| formula | symmetry | case | functional | remark | result |
|---|---|---|---|---|---|
| Sn₄Cu | Ccce | +1% axial strain in the [010] direction | DFT (PBEsol) | - | lowest zone-center optical phonon frequency (negative if imaginary) 35.51 cm^-1 |
| Ga₂GeTe | I4̄2d | - | DFT-LDA | - | average volume per atom 25.6 A^3/atom |
| Pt₂B | P4/mmm | - | DFT (PBEsol) | - | bulk modulus K 281 GPa |
| B₃Sb₂P | Cmc2₁ | - | r2SCAN meta-GGA | - | density 5.439 g cm⁻³; average nearest-neighbor distance ⟨dNN⟩ 2.061 Å; lattice constant a 10.57 Å; unit-cell parameter b 6.096 Å; unit-cell parameter c 5.815 Å; average distance between P and its 4 nearest neighbours 1.978 Å |
| SnLi₂K₂Te₄ | C222 | - | DFT (PBEsol) | - | average volume per atom 33.5 A^3/atom |
| B19 TiAu | Pmma | +1.5% biaxial strain in the (001) plane | HSE06 hybrid DFT | - | calculated Eg 0.00 eV |
| AuV₄C₂P | P6̄m2 | - | HSE06 hybrid DFT | - | average volume per atom 11.5 A^3/atom |
| Ge₅Si₃ | Cm | (010) plane strained biaxially by -1% | HSE06 hybrid DFT | - | lattice constant a 12.96 Å; unit-cell parameter b 3.967 Å; unit-cell parameter c 6.770 Å; density 4.335 g cm⁻³; average nearest-neighbor distance ⟨dNN⟩ 2.391 Å; minimum distance from Si to its nearest neighbors 2.378 Å |
| Al₄Ga₃N₇ | R3m | - | DFT (PBEsol) | - | conduction-band effective mass 0.24 mₑ |
| InPt₂Mg | P4/mmm | - | rev-vdW-DF2 | - | average volume per atom 16.6 A^3/atom |
| In6PSb5 | P3m1 | - | DFT (PBEsol) | without LO-TO splitting | highest Γ-point phonon frequency 292 cm^-1 |
| Zn₂PdRh | P4/mmm | - | WC | - | N(E) within ~0.2 eV of EF 0.240 states/eV per atom |
| KMg2BO3Br2 | R32 | - | HSE06 hybrid DFT | - | calculated Eg 5.73 eV |
| Cd₄Zn₂SeTe₅ | P3m1 | (0001) plane strained biaxially by +1.5% | r2SCAN meta-GGA | - | strain energy 3.494 meV/atom; mean in-plane stress (negative in compression) 1.152 GPa |
| HgZn4TeS4 | P1 | - | DFT (PBEsol) | - | average distance between Te and its 4 nearest neighbours 2.628 Å |
| NiPt5Fe2 | I4/mmm | - | PET-OMat-S (machine-learned potential) | - | enthalpy of formation -0.21 eV/atom |